First-principles data

| formula | symmetry | case | expt. | method | result |
|---|---|---|---|---|---|
| Be2C3Ti2 | P-3m1 | - | - | DFT (r2SCAN) | unscreened plasma frequency ωp from the r²SCAN functional 3.03 eV; ρ(300 K) for 8 nm × 8 nm wire from r2SCAN 34.7 μΩ-cm; phonon contribution to the resistivity at 77 K (Ziman formula, r2SCAN meta-GGA) 0.56 μΩ-cm; τ_Drude (300 K, r2SCAN) 33.1 fs; relative temperature coefficient of the electron-phonon resistivity, d(ln ρ)/dT, at 300 K 0.566 % per K; resistivity anisotropy ρ_max/ρ_min (r2SCAN) 3.69 |
| In3O6Sn | R-3 | - | - | DFT (r2SCAN) | unscreened plasma frequency ωp from the r²SCAN functional 3.54 eV; ρ(300 K) for 8 nm × 8 nm wire from r2SCAN 56.6 μΩ-cm; resistivity due to phonon scattering at 77 K, calculated with Ziman's formula 0.86 μΩ-cm; τ_Drude (300 K, r2SCAN) 23.1 fs; temperature coefficient of the phonon-limited resistivity at 300 K in r2SCAN 0.478 % per K; resistivity anisotropy ρ_max/ρ_min (r2SCAN) 1.02 |
| Ag2K3 | C2/c | - | - | DFT (r2SCAN) | unscreened plasma frequency ωp from the r²SCAN functional 2.39 eV; ρ(300 K) for 8 nm × 8 nm wire from r2SCAN 81.2 μΩ-cm; phonon contribution to the resistivity at 77 K (Ziman formula, r2SCAN meta-GGA) 9.92 μΩ-cm; τ_Drude (300 K, r2SCAN) 20.6 fs; temperature coefficient of the phonon-limited resistivity at 300 K in r2SCAN 0.337 % per K; resistivity anisotropy ρ_max/ρ_min (r2SCAN) 1.75 |
| GaN4Zr6 | Cmcm | - | - | DFT (r2SCAN) | unscreened plasma frequency ωp from the r²SCAN functional 3.57 eV; ρ(300 K) for 8 nm × 8 nm wire from r2SCAN 49.7 μΩ-cm; phonon contribution to the resistivity at 77 K (Ziman formula, r2SCAN meta-GGA) 6.47 μΩ-cm; τ_Drude (300 K, r2SCAN) 6.4 fs; temperature coefficient of the phonon-limited resistivity at 300 K in r2SCAN 0.412 % per K; ratio of the largest to the smallest principal resistivity 2.83 |
| AlGaLi4Mg2 | Cmm2 | - | - | DFT (r2SCAN) | unscreened plasma frequency ωp from the r²SCAN functional 6.03 eV; phonon contribution to the resistivity at 77 K (Ziman formula, r2SCAN meta-GGA) 1.11 μΩ-cm; τ_Drude (300 K, r2SCAN) 14.7 fs; temperature coefficient of the phonon-limited resistivity at 300 K in r2SCAN 0.391 % per K; resistivity anisotropy ρ_max/ρ_min (r2SCAN) 1.13; ρph(300 K) along the best-conducting direction (r2SCAN) 8.80 μΩ-cm |
| La3P4Th | Pm-3m | spin-orbit: if heavy | - | the bands' velocities (r2SCAN, with PBEsol's spin-orbit correction) | unscreened plasma frequency ωp from the r²SCAN functional 3.26 eV |
| tetragonal tungsten disilicide | I4/mmm | spin-orbit: if heavy | plasma energy 1.7 eV (in the basal plane, optical) | the bands' velocities (r2SCAN, with PBEsol's spin-orbit correction) | unscreened plasma frequency ωp from the r²SCAN functional 2.65 eV |
| Co2Si2Y | P4/nmm | - | - | DFT (r2SCAN) | unscreened plasma frequency ωp from the r²SCAN functional 3.72 eV; ρ(300 K) for 8 nm × 8 nm wire from r2SCAN 51.1 μΩ-cm; phonon contribution to the resistivity at 77 K (Ziman formula, r2SCAN meta-GGA) 7.82 μΩ-cm; τ_Drude (300 K, r2SCAN) 6.6 fs; temperature coefficient of the phonon-limited resistivity at 300 K in r2SCAN 0.373 % per K; ratio of the largest to the smallest principal resistivity 3.31 |
| Ti3CN2 | C2/m | - | - | DFT (r2SCAN) | unscreened plasma frequency ωp from the r²SCAN functional 5.62 eV; ρ(300 K) for 8 nm × 8 nm wire from r2SCAN 28.8 μΩ-cm; phonon contribution to the resistivity at 77 K (Ziman formula, r2SCAN meta-GGA) 0.81 μΩ-cm; τ_Drude (300 K, r2SCAN) 9.5 fs; relative temperature coefficient of the electron-phonon resistivity, d(ln ρ)/dT, at 300 K 0.484 % per K; resistivity anisotropy ρ_max/ρ_min (r2SCAN) 1.42 |
| PtTe | R-3m | spin-orbit: if heavy | - | the bands' velocities (r2SCAN, with PBEsol's spin-orbit correction) | unscreened plasma frequency ωp from the r²SCAN functional 5.43 eV |
| CTi2Tl | R-3m | spin-orbit: if heavy | - | the bands' velocities (r2SCAN, with PBEsol's spin-orbit correction) | unscreened plasma frequency ωp from the r²SCAN functional 3.77 eV |
| AlBe4Pt | P-6m2 | - | - | DFT (r2SCAN) | unscreened plasma frequency ωp from the r²SCAN functional 2.07 eV; ρ(300 K) for 8 nm × 8 nm wire from r2SCAN 126.2 μΩ-cm; phonon contribution to the resistivity at 77 K (Ziman formula, r2SCAN meta-GGA) 6.56 μΩ-cm; τ_Drude (300 K, r2SCAN) 17.6 fs; relative temperature coefficient of the electron-phonon resistivity, d(ln ρ)/dT, at 300 K 0.432 % per K; resistivity anisotropy ρ_max/ρ_min (r2SCAN) 1.05 |
| Os5ScZr4 | C2/m | - | - | the bands' velocities (r2SCAN, with PBEsol's spin-orbit correction) | unscreened plasma frequency ωp from the r²SCAN functional 4.77 eV |
| Ti4RuOs3 | P4/mmm | - | - | the bands' velocities (r2SCAN, with PBEsol's spin-orbit correction) | unscreened plasma frequency ωp from the r²SCAN functional 3.33 eV |
| C2TiW | P6_3/mmc | spin-orbit: if heavy | - | the bands' velocities (r2SCAN, with PBEsol's spin-orbit correction) | unscreened plasma frequency ωp from the r²SCAN functional 1.95 eV |
| Al5Cu4Ni | C2/m | - | - | DFT (r2SCAN) | unscreened plasma frequency ωp from the r²SCAN functional 6.61 eV; ρ(300 K) for 8 nm × 8 nm wire from r2SCAN 15.4 μΩ-cm; phonon contribution to the resistivity at 77 K (Ziman formula, r2SCAN meta-GGA) 0.66 μΩ-cm; τ_Drude (300 K, r2SCAN) 20.4 fs; temperature coefficient of the phonon-limited resistivity at 300 K in r2SCAN 0.384 % per K; resistivity anisotropy ρ_max/ρ_min (r2SCAN) 1.64 |